Sc2MgCu3 (P4/mmm); r2SCAN meta-GGA; modulus of rigidity (G) 42 GPa; Young modulus 109 GPa
Er5Pt2Bi (I4/mcm); r2SCAN+rVV10; modulus of rigidity (G) 27 GPa; Young modulus 72 GPa
Ga2Ti5N3 (R-3m); r2SCAN meta-GGA; modulus of rigidity (G) 122 GPa; Young modulus 301 GPa
α-B2O3 (P3121); r2SCAN+rVV10; modulus of rigidity (G) 58 GPa; Young modulus 131 GPa; vs experimental value: B2O3 (amorphous): Young's modulus = 17.4 GPa (293 K); B2O3 (amorphous, glass): shear modulus = 6.7 GPa (ultrasonic)
Hf3ZrN4 (R-3m); r2SCAN meta-GGA; modulus of rigidity (G) 164 GPa; Young modulus 412 GPa
Pb24NiSn7Te32 (R3m); r2SCAN+rVV10; modulus of rigidity (G) 22 GPa; Young modulus 56 GPa
LiHgAsO4 (Cmcm); r2SCAN meta-GGA; modulus of rigidity (G) 19 GPa; Young modulus 54 GPa
wurtzstannite Cu2HgGeS4; r2SCAN+rVV10; modulus of rigidity (G) 29 GPa; Young modulus 77 GPa
TiW8 (I4/mmm); r2SCAN meta-GGA; modulus of rigidity (G) 145 GPa; Young modulus 373 GPa
Gd2HgO4 (P-3m1); r2SCAN meta-GGA; modulus of rigidity (G) 18 GPa; Young modulus 52 GPa
Sr4Cu2O7 (C2/m); r2SCAN+U; modulus of rigidity (G) 51 GPa; Young modulus 132 GPa
Al5C3N (P63mc); r2SCAN+rVV10; modulus of rigidity (G) 124 GPa; Young modulus 301 GPa
In7V8SbO28 (C2); r2SCAN+U; modulus of rigidity (G) 41 GPa; Young modulus 110 GPa
Ta3Ni7 (P-1); r2SCAN meta-GGA; modulus of rigidity (G) 72 GPa; Young modulus 197 GPa
rocksalt RbCl; r2SCAN+rVV10; modulus of rigidity (G) 9 GPa; Young modulus 23 GPa; vs experimental value: shear modulus = 7.63 GPa (rock salt, 295 K, Hill average from single-crystal stiffnesses, ultrasonic pulse), Young's modulus = 21 GPa (cubic, polycrystal, 293 K)
takedaite (Ca3(BO3)2); r2SCAN meta-GGA; modulus of rigidity (G) 39 GPa; Young modulus 102 GPa